First-principles data

Crystal	Case	Theory	Remark	Result
clean (110) facet of W	reaction Al(iBu)3 → Al(iBu)2* + iBu* (Al(iBu)3 = triisobutylaluminium) at a full inhibitor layer of (dimethylamino)trimethylsilane (bound by SiMe3(NMe2) → SiC5H14N* + ½ H2; 2.0 per nm²), less one molecule per cell,, 1.48 nm² cell, gas at 10 Pa	transition-state theory on rev-vdW-DF2//r²SCAN+rVV10	not checked against measurements; from a constrained structure, not a true saddle; with estimated vibrations	Arrhenius parameter Ea for the rate constant from the adsorbed state at 250 °C 0.07 eV; log k (base 10, k in s⁻¹) for the surface reaction from the adsorbed state at 250 °C 12.4; log10 of the backward rate constant (s⁻¹) at 250 °C 11.4; log10(forward TOF / s⁻¹) at 250 °C, without the back reaction 4.2
a-HfO2 surface covered with fluorine at 6.7 atoms/nm²	reaction MoCl5 → MoCl4* + Cl*, 1.19 nm² cell, gas at 10 Pa	transition-state theory on optB88-vdW//r²SCAN+rVV10	r2SCAN+rVV10 missed its lab check on sticking probabilities; a lower path may exist; one patch of a glass that a learned potential made; the slab has a lower form	Arrhenius parameter Ea for the rate constant from the adsorbed state at 250 °C 0.13 eV; log k (base 10, k in s⁻¹) for the surface reaction from the adsorbed state at 250 °C 11.0; log10 of the backward rate constant (s⁻¹) at 250 °C 6.8; log10(forward TOF / s⁻¹) at 250 °C, without the back reaction 4.1
amorphous SiO2 with 4.1 OH per nm²	reaction O-H* + Mo(NMe2)4 → O-Mo(NMe2)3* + HNMe2 (Mo(NMe2)4 = tetrakis(dimethylamido)molybdenum) at a full inhibitor layer of bis(dimethylamino)dimethylsilane (bound by SiMe2(NMe2)2 + H* → SiC4H12N* + C2H7N; 2.1 per nm²), less one molecule per cell,, 1.45 nm² cell, gas at 10 Pa	transition-state theory on HSE06-D3(BJ)//r²SCAN+rVV10	not checked against measurements; one patch of a glass that a learned potential made; the reference layer relaxed to a lower form; the slab has a lower form; with estimated vibrations	Arrhenius parameter Ea for the rate constant from the adsorbed state at 250 °C 0.50 eV; log k (base 10, k in s⁻¹) for the surface reaction from the adsorbed state at 250 °C 6.3; log10 of the backward rate constant (s⁻¹) at 250 °C 7.7; log10 of the probability of reaction per gas-surface collision at 250 °C -5.4
bare Cu(111)	reaction Ru(EtCp)2 → C14H17Ru* + H* (by C-H scission; Ru(EtCp)2 = bis(ethylcyclopentadienyl)ruthenium) at a full inhibitor layer of imidazole (bound by imidazole → C3H3N2* + ½ H2; 6.1 per nm²), less one molecule per cell,, 1.48 nm² cell, gas at 10 Pa	transition-state theory on r²SCAN+rVV10	not checked against measurements; with estimated vibrations	Arrhenius parameter Ea for the rate constant from the adsorbed state at 250 °C 1.99 eV; log₁₀ of the Arrhenius prefactor for the surface reaction starting from the adsorbed state, in s⁻¹, at 250 °C 13.9; log k (base 10, k in s⁻¹) for the surface reaction from the adsorbed state at 250 °C -5.3; log10 of the backward rate constant (s⁻¹) at 250 °C 3.0; log10 of the probability of reaction per gas-surface collision at 250 °C -17.1
bare TiN(100) surface	reaction C6H9* + H2 → BuCCH + H* at a full inhibitor layer of 1-hexyne (bound by BuCCH → C6H9* + ½ H2; 5.6 per nm²), 1.78 nm² cell, gas at 10 Pa	transition-state theory on rev-vdW-DF2//r²SCAN+rVV10	r2SCAN+rVV10 missed its lab check on layers' densities and losses; may be too slow, as its settled product isn't used	Arrhenius parameter Ea for the rate constant from the adsorbed state at 250 °C 0.54 eV; log k (base 10, k in s⁻¹) for the surface reaction from the adsorbed state at 250 °C 6.9; log10 of the backward rate constant (s⁻¹) at 250 °C 12.0; Arrhenius activation energy for desorption of the gaseous product at 250 °C 1.14 eV; log10 of the desorption rate constant of the gaseous product in s⁻¹ at 250 °C 7.4; log10 of the probability of reaction per gas-surface collision at 250 °C -10.7
clean (0001) facet of Ru	reaction Ru(tmm)(CO)3 → Ru(tmm)(CO)2* + CO* (Ru(tmm)(CO)3 = tricarbonyl(trimethylenemethane)ruthenium) at a full inhibitor layer of FC6H4NH2 (bound by FC6H4NH2 → C6H5NF* + ½ H2; 2.5 per nm²), less one molecule per cell,, 1.57 nm² cell, gas at 10 Pa	transition-state theory on r²SCAN+rVV10	not checked against measurements; from a constrained structure, not a true saddle; the top may be a constrained point on the way into the layer; with estimated vibrations	Arrhenius parameter Ea for the rate constant from the adsorbed state at 250 °C 0.33 eV; log₁₀ of the Arrhenius prefactor for the surface reaction starting from the adsorbed state, in s⁻¹, at 250 °C 13.5; log k (base 10, k in s⁻¹) for the surface reaction from the adsorbed state at 250 °C 10.3; log10 of the backward rate constant (s⁻¹) at 250 °C -17.9; log10 of the probability of reaction per gas-surface collision at 250 °C -2.2
bare amorphous Al2O3	reaction Ru(tmm)(CO)3 → Ru(tmm)(CO)2* + CO (Ru(tmm)(CO)3 = tricarbonyl(trimethylenemethane)ruthenium), 1.11 nm² cell, gas at 10 Pa	transition-state theory on rev-vdW-DF2//r²SCAN+rVV10	this method missed its lab check on sticking probabilities; one patch of a glass that a learned potential made; the adsorbed molecule has a nearly broken bond	Arrhenius parameter Ea for the rate constant from the adsorbed state at 250 °C 1.35 eV; log k (base 10, k in s⁻¹) for the surface reaction from the adsorbed state at 250 °C 1.7